At the PET-OMAD-S (machine-learned potential) level, orthorhombic Ru2RhAg in #47 shows a Voigt–Reuss–Hill shear modulus of 103.1 GPa, an isotropic Young's modulus in the Voigt–Reuss–Hill (VRH) scheme of 264.6 GPa, a Poisson's ratio from the Hill-averaged bulk and shear moduli of 0.283, a polycrystalline longitudinal elastic wave velocity vl of 5.315 km/s, a polycrystalline shear wave velocity of 2.925 km/s and a θD from the mean sound velocity of 400.6 K.

According to r2SCAN, pyrite-type MgTe2 in Pa-3 has a Voigt–Reuss–Hill shear modulus of 25.42 GPa, an isotropic Young's modulus in the Voigt–Reuss–Hill (VRH) scheme of 63.39 GPa, a second-order elastic constant C11 of 72.84 GPa, a second-order elastic constant C12 of 26.11 GPa, a second-order elastic constant C44 of 26.90 GPa and a highest zone-center phonon frequency of the computed cell of 216.0 cm-1.

According to PBEsol, Bi4As2SeS3 in Cm has a Voigt–Reuss–Hill shear modulus of 21.79 GPa, an isotropic Young's modulus in the Voigt–Reuss–Hill (VRH) scheme of 55.31 GPa, a highest zone-center phonon frequency of the computed cell of 265.5 cm-1, an excess enthalpy over a mechanical mixture of C2/m Bi2AsS2 and C2/m Bi2AsSe2 of 3.386 meV/atom, a Poisson's ratio from the Hill-averaged bulk and shear moduli of 0.269 and a polycrystalline longitudinal elastic wave velocity vl of 3.010 km/s.

At the PET-OMAD-S (machine-learned potential) level, CdCaTe2 in P4/mmm shows a Voigt–Reuss–Hill shear modulus of 21.91 GPa, an isotropic Young's modulus in the Voigt–Reuss–Hill (VRH) scheme of 56.36 GPa, a second-order elastic constant C11 of 73.10 GPa, a second-order elastic constant C12 of 40.00 GPa, a second-order elastic constant C13 of 19.26 GPa and a second-order elastic constant C33 of 91.98 GPa.

At the PBEsol level, La2YScO6 in P1 shows a Voigt–Reuss–Hill shear modulus of 50.21 GPa, an isotropic Young's modulus in the Voigt–Reuss–Hill (VRH) scheme of 134.2 GPa, a highest zone-center phonon frequency of the computed cell of 583.8 cm-1, an excess enthalpy over a mechanical mixture of R-3 Y3ScO6 and R-3 La3ScO6 of 11.02 meV/atom, a Poisson's ratio from the Hill-averaged bulk and shear moduli of 0.337 and a polycrystalline longitudinal elastic wave velocity vl of 6.090 km/s.

At the rVV10 level, rhombohedral In3GaSe2S2 in #160 shows a Voigt–Reuss–Hill shear modulus of 15.95 GPa, an isotropic Young's modulus in the Voigt–Reuss–Hill (VRH) scheme of 40.70 GPa, a second-order elastic constant C11 of 71.70 GPa, a second-order elastic constant C12 of 22.66 GPa and a second-order elastic constant C13 of 14.92 GPa.

According to PET-MAD-S 1.6 (machine-learned potential), hexagonal Hf2ZrTiN4 in #187 has a Voigt–Reuss–Hill shear modulus of 178.2 GPa, an isotropic Young's modulus in the Voigt–Reuss–Hill (VRH) scheme of 426.0 GPa, a second-order elastic constant C11 of 483.6 GPa, a second-order elastic constant C12 of 99.01 GPa, a second-order elastic constant C13 of 96.36 GPa and a second-order elastic constant C33 of 549.4 GPa.

According to PBEsol, monoclinic CsRbCdBe2O4 in #8 has a Voigt–Reuss–Hill shear modulus of 17.62 GPa, an isotropic Young's modulus in the Voigt–Reuss–Hill (VRH) scheme of 48.24 GPa, a Poisson's ratio from the Hill-averaged bulk and shear moduli of 0.369, a polycrystalline longitudinal elastic wave velocity vl of 3.950 km/s and a polycrystalline shear wave velocity of 1.799 km/s.

According to MACE-MPA-0 (machine-learned potential), Ca3Pt2Au in P4/mmm has a Voigt–Reuss–Hill shear modulus of 25.23 GPa, an isotropic Young's modulus in the Voigt–Reuss–Hill (VRH) scheme of 66.61 GPa, a second-order elastic constant C11 of 87.87 GPa, a second-order elastic constant C12 of 51.49 GPa, a second-order elastic constant C13 of 48.65 GPa and a second-order elastic constant C33 of 83.33 GPa.

According to MACE-MPA-0 (machine-learned potential), Li2SrSnTe4 in I-42m has a Voigt–Reuss–Hill shear modulus of 11.37 GPa, an isotropic Young's modulus in the Voigt–Reuss–Hill (VRH) scheme of 29.58 GPa, a second-order elastic constant C11 of 47.70 GPa, a second-order elastic constant C12 of 21.12 GPa, a second-order elastic constant C13 of 18.48 GPa and a second-order elastic constant C33 of 25.34 GPa.

At the LDA level, In3AlSbAs3 in Pmm2 shows a Voigt–Reuss–Hill shear modulus of 28.34 GPa, an isotropic Young's modulus in the Voigt–Reuss–Hill (VRH) scheme of 73.11 GPa, a Poisson's ratio from the Hill-averaged bulk and shear moduli of 0.290, a Vickers hardness (empirical model) of 4.280 GPa, a polycrystalline longitudinal elastic wave velocity vl of 4.218 km/s and a polycrystalline shear wave velocity of 2.295 km/s.

At the MACE-MPA-0 (machine-learned potential) level, rhombohedral Ba2Zn3 in #166 shows a Voigt–Reuss–Hill shear modulus of 7.09 GPa, an isotropic Young's modulus in the Voigt–Reuss–Hill (VRH) scheme of 18.82 GPa, a second-order elastic constant C11 of 27.08 GPa, a second-order elastic constant C12 of 13.86 GPa, a second-order elastic constant C13 of 15.55 GPa and a second-order elastic constant C33 of 19.99 GPa.

According to SevenNet-0 (machine-learned potential), tetragonal BaMn2BiAs in #107 (remark: not the ground state) has a Voigt–Reuss–Hill shear modulus of 18.82 GPa, an isotropic Young's modulus in the Voigt–Reuss–Hill (VRH) scheme of 49.21 GPa, a second-order elastic constant C11 of 64.02 GPa, a second-order elastic constant C12 of 26.29 GPa, a second-order elastic constant C13 of 31.39 GPa and a second-order elastic constant C33 of 81.18 GPa.

At the PET-MAD-S 1.6 (machine-learned potential) level, hexagonal CaPt2Zn3 in #191 shows a Voigt–Reuss–Hill shear modulus of 48.89 GPa, an isotropic Young's modulus in the Voigt–Reuss–Hill (VRH) scheme of 127.2 GPa, a second-order elastic constant C11 of 136.9 GPa, a second-order elastic constant C12 of 63.16 GPa, a second-order elastic constant C13 of 92.83 GPa and a second-order elastic constant C33 of 244.7 GPa.

According to PET-MAD-S 1.6 (machine-learned potential), In2Ga3PAs4 in R3m has a Voigt–Reuss–Hill shear modulus of 34.20 GPa, an isotropic Young's modulus in the Voigt–Reuss–Hill (VRH) scheme of 86.42 GPa, a second-order elastic constant C11 of 110.7 GPa, a second-order elastic constant C12 of 37.99 GPa, a second-order elastic constant C13 of 31.19 GPa and a second-order elastic constant C33 of 126.4 GPa.

According to PET-OMat-S (machine-learned potential), cubic K3SbTe4 in #217 has a Voigt–Reuss–Hill shear modulus of 5.25 GPa, an isotropic Young's modulus in the Voigt–Reuss–Hill (VRH) scheme of 13.15 GPa, a second-order elastic constant C11 of 18.14 GPa, a second-order elastic constant C12 of 4.16 GPa, a second-order elastic constant C44 of 4.33 GPa and a Poisson's ratio from the Hill-averaged bulk and shear moduli of 0.252.

According to PET-OMAD-S (machine-learned potential), monoclinic Zr4Mo in #12 has a Voigt–Reuss–Hill shear modulus of 24.91 GPa, an isotropic Young's modulus in the Voigt–Reuss–Hill (VRH) scheme of 68.91 GPa, a Poisson's ratio from the Hill-averaged bulk and shear moduli of 0.383, a polycrystalline longitudinal elastic wave velocity vl of 4.184 km/s, a polycrystalline shear wave velocity of 1.821 km/s and a θD from the mean sound velocity of 224.2 K.

According to PET-OMat-S (machine-learned potential), InAl3AsSb3 in Amm2 has a Voigt–Reuss–Hill shear modulus of 26.72 GPa, an isotropic Young's modulus in the Voigt–Reuss–Hill (VRH) scheme of 67.81 GPa, a Poisson's ratio from the Hill-averaged bulk and shear moduli of 0.269, a Vickers hardness (empirical model) of 4.035 GPa, a polycrystalline longitudinal elastic wave velocity vl of 4.380 km/s and a polycrystalline shear wave velocity of 2.463 km/s.

At the HISS level, rhombohedral potassium peroxydicarbonate (KCO3) in #167 shows a Voigt–Reuss–Hill shear modulus of 5.64 GPa, an isotropic Young's modulus in the Voigt–Reuss–Hill (VRH) scheme of 15.24 GPa, a second-order elastic constant C11 of 30.44 GPa, a second-order elastic constant C12 of 13.10 GPa, a second-order elastic constant C13 of 13.94 GPa and a second-order elastic constant C33 of 17.48 GPa.

At the PET-OMAD-S (machine-learned potential) level, tetragonal RhCu in #129 shows a Voigt–Reuss–Hill shear modulus of 105.1 GPa, an isotropic Young's modulus in the Voigt–Reuss–Hill (VRH) scheme of 270.5 GPa, a second-order elastic constant C11 of 376.7 GPa, a second-order elastic constant C12 of 116.3 GPa, a second-order elastic constant C13 of 167.0 GPa and a second-order elastic constant C33 of 263.9 GPa.

At the MACE-MPA-0 (machine-learned potential) level, HfTiAu in P4/nmm shows a Voigt–Reuss–Hill shear modulus of 46.73 GPa, an isotropic Young's modulus in the Voigt–Reuss–Hill (VRH) scheme of 126.0 GPa, a second-order elastic constant C11 of 197.4 GPa, a second-order elastic constant C12 of 90.11 GPa, a second-order elastic constant C13 of 129.9 GPa and a second-order elastic constant C33 of 149.5 GPa.

At the GFN1-xTB (tight binding) level, CdGa2O4 in Imma shows a Voigt–Reuss–Hill shear modulus of 35.25 GPa, an isotropic Young's modulus in the Voigt–Reuss–Hill (VRH) scheme of 93.48 GPa, a highest zone-center phonon frequency of the computed cell of 504.2 cm-1, a Poisson's ratio from the Hill-averaged bulk and shear moduli of 0.326, a polycrystalline longitudinal elastic wave velocity vl of 4.650 km/s and a polycrystalline shear wave velocity of 2.363 km/s.

At the MACE-MPA-0 (machine-learned potential) level, LiAgB2Se4 in I-4 shows a Voigt–Reuss–Hill shear modulus of 21.80 GPa, an isotropic Young's modulus in the Voigt–Reuss–Hill (VRH) scheme of 58.76 GPa, a second-order elastic constant C11 of 99.22 GPa, a second-order elastic constant C12 of 51.39 GPa, a second-order elastic constant C13 of 55.46 GPa and a second-order elastic constant C33 of 67.67 GPa.

At the PBEsol level, hexagonal CsNbS2 in #187 shows a Voigt–Reuss–Hill shear modulus of 47.57 GPa, an isotropic Young's modulus in the Voigt–Reuss–Hill (VRH) scheme of 118.0 GPa, a second-order elastic constant C11 of 140.1 GPa, a second-order elastic constant C12 of 49.68 GPa, a second-order elastic constant C13 of 30.61 GPa and a second-order elastic constant C33 of 180.5 GPa.

According to EAM (force field), tetragonal Pd4PtAg4 in #139 has a Voigt–Reuss–Hill shear modulus of 42.37 GPa, an isotropic Young's modulus in the Voigt–Reuss–Hill (VRH) scheme of 116.1 GPa, a second-order elastic constant C11 of 207.3 GPa, a second-order elastic constant C12 of 94.58 GPa, a second-order elastic constant C13 of 136.8 GPa and a second-order elastic constant C33 of 193.5 GPa.

At the PET-OMat-S (machine-learned potential) level, tetragonal Co2WSi3 in #115 shows a Voigt–Reuss–Hill shear modulus of 83.85 GPa, an isotropic Young's modulus in the Voigt–Reuss–Hill (VRH) scheme of 220.6 GPa, a second-order elastic constant C11 of 318.4 GPa, a second-order elastic constant C12 of 118.8 GPa, a second-order elastic constant C13 of 151.0 GPa and a second-order elastic constant C33 of 313.1 GPa.

According to PET-OMat-S (machine-learned potential), orthorhombic Nb6MoW2Pt3 in #71 has a Voigt–Reuss–Hill shear modulus of 38.98 GPa, an isotropic Young's modulus in the Voigt–Reuss–Hill (VRH) scheme of 110.1 GPa, a Poisson's ratio from the Hill-averaged bulk and shear moduli of 0.413, a polycrystalline longitudinal elastic wave velocity vl of 4.489 km/s, a polycrystalline shear wave velocity of 1.730 km/s and a θD from the mean sound velocity of 226.8 K.

At the PET-OMat-S (machine-learned potential) level, monoclinic Nb9FeRu2 in #12 shows a Voigt–Reuss–Hill shear modulus of 60.37 GPa, an isotropic Young's modulus in the Voigt–Reuss–Hill (VRH) scheme of 164.0 GPa, a highest zone-center phonon frequency of the computed cell of 255.6 cm-1, an excess enthalpy over a mechanical mixture of P4/mmm Nb3Ru and P4/mmm Nb3Fe of 0.559 meV/atom, a Poisson's ratio from the Hill-averaged bulk and shear moduli of 0.358 and a polycrystalline longitudinal elastic wave velocity vl of 5.514 km/s.

At the PET-MAD-S 1.6 (machine-learned potential) level, trigonal Hg2ZnSSe2 in #156 shows a Voigt–Reuss–Hill shear modulus of 17.27 GPa, an isotropic Young's modulus in the Voigt–Reuss–Hill (VRH) scheme of 46.70 GPa, a second-order elastic constant C11 of 71.44 GPa, a second-order elastic constant C12 of 41.11 GPa, a second-order elastic constant C13 of 37.46 GPa and a second-order elastic constant C33 of 104.5 GPa.

According to r2SCAN, trigonal Pb3SSe2 in #164 has a Voigt–Reuss–Hill shear modulus of 30.29 GPa, an isotropic Young's modulus in the Voigt–Reuss–Hill (VRH) scheme of 76.48 GPa, a second-order elastic constant C11 of 91.94 GPa, a second-order elastic constant C12 of 28.28 GPa and a second-order elastic constant C13 of 40.96 GPa.

At the PET-OMat-S (machine-learned potential) level, tetragonal Ta4WMo in #123 shows a Voigt–Reuss–Hill shear modulus of 54.11 GPa, an isotropic Young's modulus in the Voigt–Reuss–Hill (VRH) scheme of 149.5 GPa, a second-order elastic constant C11 of 311.3 GPa, a second-order elastic constant C12 of 161.6 GPa, a second-order elastic constant C13 of 161.7 GPa and a second-order elastic constant C33 of 297.3 GPa.

At the PET-OMat-S (machine-learned potential) level, trigonal NbTaAl10 in #149 shows a Voigt–Reuss–Hill shear modulus of 77.13 GPa, an isotropic Young's modulus in the Voigt–Reuss–Hill (VRH) scheme of 186.4 GPa, a second-order elastic constant C11 of 190.8 GPa, a second-order elastic constant C12 of 53.92 GPa, a second-order elastic constant C13 of 64.83 GPa and a second-order elastic constant C33 of 212.7 GPa.